Calculated properties

## a-InGaO (In:Ga = 1:1), In atom (bonded to 5 O and 1 H; to 5 O without the defect; 1.94 Å from the defect) at an O vacancy with one H 3.4 Å away (charge -1; as H on metal; the missing O was bonded to 3 In and 1 Ga; the metals nearest to the vacant site are In at 1.5 Å, In at 2.0 Å, Ga at 2.2 Å, In at 3.3 Å and Ga at 3.6 Å)
r²SCAN results
remark: not checked against measurements; a learned potential made the glass; metals trap two of the electrons, and in HSE06 such forms are almost never as stable as charge +1; without the cell's charged background, about 0.2 eV higher per unit of positive charge; with the core hole its sign may differ
initial-state In 1s binding-energy shift (relative to its element's mean in the defect-free film): 0.30 eV
initial-state In 1s binding-energy shift (relative to the same atom without the defect): 0.06 eV

## low-density a-InGaZnO4 model with ρ = 4.75 g·cm⁻³, In atom (neighbours O at 2.07, 2.10, 2.17, 2.17 and 2.41 Å; nearest metal Zn at 3.06 Å; 2.32 Å from the defect) at an O vacancy (charge +2; the missing O was bonded to 2 In and 1 Ga; nearest metals Ga at 2.1 Å, In at 2.3 Å, In at 3.2 Å, In at 3.2 Å and Zn at 4.0 Å)
r²SCAN results
remark: not checked against measurements; a learned potential made the glass; includes a lasting rearrangement of the glass; without the cell's charged background, about 0.2 eV higher per unit of positive charge; with the core hole its sign may differ
initial-state In 1s binding-energy shift (relative to its element's mean in the defect-free film): 0.54 eV
initial-state In 1s binding-energy shift (relative to the same atom without the defect): 0.73 eV

## amorphous phase of In-Ga-Zn-O with 3:1:2 cation stoichiometry, In atom (bonded to 6 O; 2.93 Å from the defect) at interstitial H (charge +1; as a hydroxyl; nearest metals Ga at 2.3 Å, In at 2.7 Å, In at 2.7 Å, In at 2.9 Å and In at 2.9 Å)
r²SCAN results
remark: not checked against measurements; a learned potential made the glass; includes a lasting rearrangement of the glass; without the cell's charged background, about 0.2 eV higher per unit of positive charge; with the core hole its sign may differ
initial-state In 1s binding-energy shift (relative to its element's mean in the defect-free film): 0.04 eV
initial-state In 1s binding-energy shift (relative to the same atom without the defect): 0.33 eV

## amorphous phase of In-Ga-Zn-O with 1:2:1 cation stoichiometry, In atom (neighbours O at 2.04, 2.06, 2.16, 2.33, 2.33 and 2.37 Å; nearest metal Ga at 3.16 Å), quenched, defect-free, sample ID 8
r²SCAN results
remark: not checked against measurements; a learned potential made the glass
initial-state In 1s binding-energy shift (relative to its element's mean in the defect-free film): 0.09 eV

## a-InZnO (In:Zn = 1:2), In atom (bonded to 4 O; 2.63 Å from the defect) at interstitial H (charge -1; as a hydroxyl; nearest metals Zn at 2.4 Å, Zn at 2.4 Å, In at 2.6 Å, In at 2.7 Å and Zn at 2.7 Å)
r²SCAN results
remark: not checked against measurements; a learned potential made the glass; it may ionize in a larger cell; metals trap two of the electrons, and in HSE06 such forms are almost never as stable as charge +1; includes a lasting rearrangement of the glass; without the cell's charged background, about 0.2 eV higher per unit of positive charge; with the core hole its sign may differ
initial-state In 1s binding-energy shift (relative to its element's mean in the defect-free film): 0.35 eV
initial-state In 1s binding-energy shift (relative to the same atom without the defect): -0.04 eV

## a-InGaO (In:Ga = 1:2), In atom (bonded to 5 O; to 6 O without the defect; 3.12 Å from the defect) at an O vacancy (charge 0; the missing O was bonded to 3 Ga; nearest metals Ga at 1.5 Å, Ga at 1.6 Å, Ga at 2.6 Å, In at 3.1 Å and Ga at 3.4 Å)
r²SCAN results
remark: not checked against measurements; a learned potential made the glass; with the core hole its sign may differ
initial-state In 1s binding-energy shift (relative to its element's mean in the defect-free film): -0.06 eV
initial-state In 1s binding-energy shift (relative to the same atom without the defect): 0.16 eV

## a-InGaO (In:Ga = 2:1), In atom (bonded to 5 O; 3.10 Å from the defect) at interstitial H (charge -1; as a hydroxyl; nearest metals Ga at 2.5 Å, In at 2.7 Å, In at 2.8 Å, In at 3.0 Å and In at 3.1 Å)
r²SCAN results
remark: not checked against measurements; a learned potential made the glass; it may ionize in a larger cell; metals trap two of the electrons, and in HSE06 such forms are almost never as stable as charge +1; includes a lasting rearrangement of the glass; without the cell's charged background, about 0.2 eV higher per unit of positive charge; with the core hole its sign may differ
initial-state In 1s binding-energy shift (relative to its element's mean in the defect-free film): -0.31 eV
initial-state In 1s binding-energy shift (relative to the same atom without the defect): -0.25 eV

## amorphous phase of In-Ga-Zn-O with 1:1:2 cation stoichiometry, In atom (bonded to 5 O; to 6 O without the defect; 2.06 Å from the defect) at an O vacancy (charge 0; the missing O was bonded to 1 In and 2 Zn; nearest metals Zn at 1.6 Å, Zn at 1.6 Å, In at 2.1 Å, Zn at 2.8 Å and In at 3.0 Å)
r²SCAN results
remark: not checked against measurements; a learned potential made the glass; with the core hole its sign may differ
initial-state In 1s binding-energy shift (relative to its element's mean in the defect-free film): 0.09 eV
initial-state In 1s binding-energy shift (relative to the same atom without the defect): 0.40 eV

## a-InZnO (In:Zn = 1:1), In atom (bonded to 6 O; 3.66 Å from the defect) at an O vacancy holding one H (charge -1; as H on metal; the missing O was bonded to 1 In and 2 Zn; nearest metals Zn at 1.7 Å, In at 1.9 Å, Zn at 2.0 Å, Zn at 3.1 Å and Zn at 3.4 Å)
r²SCAN results
remark: not checked against measurements; a learned potential made the glass; it may ionize in a larger cell; metals trap two of the electrons, and in HSE06 such forms are almost never as stable as charge +1; without the cell's charged background, about 0.2 eV higher per unit of positive charge; with the core hole its sign may differ
initial-state In 1s binding-energy shift (relative to its element's mean in the defect-free film): -0.03 eV
initial-state In 1s binding-energy shift (relative to the same atom without the defect): -0.01 eV

## a-InGaO (In:Ga = 3:1), In atom (bonded to 6 O and 1 H; to 6 O without the defect; 1.93 Å from the defect) at interstitial H (charge -1; as H on metal; nearest metals In at 1.8 Å, In at 1.9 Å, In at 2.9 Å, In at 3.2 Å and In at 3.3 Å)
r²SCAN results
remark: not checked against measurements; a learned potential made the glass; usually not the lowest form at this charge; without the cell's charged background, about 0.2 eV higher per unit of positive charge; with the core hole its sign may differ
initial-state In 1s binding-energy shift (relative to its element's mean in the defect-free film): -0.30 eV
initial-state In 1s binding-energy shift (relative to the same atom without the defect): -0.01 eV

## amorphous phase of In-Ga-Zn-O with 3:2:1 cation stoichiometry, In atom (bonded to 6 O; to 5 O without the defect; 3.72 Å from the defect) at an O vacancy holding one H (charge -1; as H on metal; the missing O was bonded to 1 In, 2 Ga and 1 Zn; nearest metals Ga at 1.8 Å, In at 1.9 Å, Ga at 2.3 Å, Zn at 2.3 Å and Ga at 3.5 Å)
r²SCAN results
remark: not checked against measurements; a learned potential made the glass; metals trap two of the electrons, and in HSE06 such forms are almost never as stable as charge +1; without the cell's charged background, about 0.2 eV higher per unit of positive charge; with the core hole its sign may differ
initial-state In 1s binding-energy shift (relative to its element's mean in the defect-free film): -0.10 eV
initial-state In 1s binding-energy shift (relative to the same atom without the defect): 0.02 eV

## a-InZnO (In:Zn = 5:1), In atom (bonded to 5 O; to 4 O without the defect; 2.58 Å from the defect) at interstitial H (charge -1; as a hydroxyl; nearest metals Zn at 2.5 Å, In at 2.6 Å, In at 2.9 Å, In at 2.9 Å and In at 3.0 Å)
r²SCAN results
remark: not checked against measurements; a learned potential made the glass; it may ionize in a larger cell; metals trap two of the electrons, and in HSE06 such forms are almost never as stable as charge +1; without the cell's charged background, about 0.2 eV higher per unit of positive charge; with the core hole its sign may differ
initial-state In 1s binding-energy shift (relative to its element's mean in the defect-free film): 0.14 eV
initial-state In 1s binding-energy shift (relative to the same atom without the defect): -0.51 eV